{"compound": "Al3PAs2", "space_group": "P3m1", "method": "HSEsol", "computed bandgap [eV]": 2.0}
{"compound": "Na3Li3Cl4Br2", "space_group": "C2/m", "method": "DFT (LDA)", "electron effective mass m* [mₑ]": 0.37}
{"compound": "Li7Pb2", "space_group": "Cmmm", "system": "cadmium substituting for lead (CdPb) (next to 13 Li and 1 Pb), substituted fraction x = 1/8", "method": "PW91", "remark": "doubtful", "substitutional energy [eV]": 0.5}
{"compound": "Al3B5N8", "space_group": "Cm", "system": "germanium substituting for aluminum (GeAl) (site 1 of 3), substituted fraction x = 1/6", "method": "DFT-PBE", "total spin magnetic moment of the cell [μB]": 0.994, "largest local magnetic moment (spin contribution) [μB]": 0.477}
{"compound": "Ti2NbCN2(010) surface", "space_group": "Imm2", "system": "6.4 Å slab", "method": "DFT (r2SCAN)", "remark": "doubtful", "near-Fermi-level density of states (DOS, window half-width ≈ 0.2 eV) [states/eV per atom]": 0.336}
{"compound": "Pt2Mo-type VNi2(010) surface", "system": "5.3 Å slab", "method": "MACE-MPA-0 (machine-learned potential)", "E_surf [J/m^2]": 2.9}
{"compound": "rock-salt lead telluride", "space_group": "Fm-3m", "system": "neutral lead interstitial (Pb_i), 32-atom supercell, Te-rich conditions", "method": "DFT-PBEsol", "defect formation energy [eV]": 3.4}
{"compound": "bronze-phase titanium dioxide(100) surface", "system": "5.9 Å slab", "method": "DFT-PBE", "valence band maximum below the vacuum level [eV]": 7.9, "observed": "TiO2 (anatase, I41/amd): ionisation energy = 7.3 eV (valence band maximum relative to vacuum)"}
{"compound": "BaTaSbO6(11-20) surface", "space_group": "P312", "system": "10.7 Å slab", "method": "DFT-PBEsol", "average nearest-neighbor distance [Å]": 2.012, "vertical distance between the film's topmost and bottommost nuclei [Å]": 10.24, "shortest interatomic distance d_min [Å]": 1.795}
{"compound": "CuPt-ordered GaAlAs2", "method": "DFT-PBEsol", "volume per atom [Å³ per atom]": 23}
{"compound": "titanium diantimonide(101) surface", "space_group": "I4/mcm", "system": "8.7 Å slab", "method": "DFT (r2SCAN)", "remark": "doubtful: it includes the strain energy of another functional's geometry", "E_surf [J/m^2]": 0.9}
{"compound": "Sc2AlGaO6", "space_group": "R3", "method": "MACE-MPA-0 (machine-learned potential)", "Hill-averaged shear modulus GH [GPa]": 87.39, "modulus of elasticity (Hill average) [GPa]": 224.7, "elastic stiffness constant C11 [GPa]": 336.1, "elastic stiffness constant C12 [GPa]": 156.0, "elastic stiffness constant C13 [GPa]": 97.02, "elastic stiffness constant C33 [GPa]": 240.9}